Task: estimate the vdW-DF2 result for CoCp(CO)2 adsorbed on Ru(0001), with a quarter layer of O in hcp hollows (2×2) (coverage 0.99 per nm², intact).
Answer: min. d(C–Ru), adsorbate C to surface Ru 2.20 Å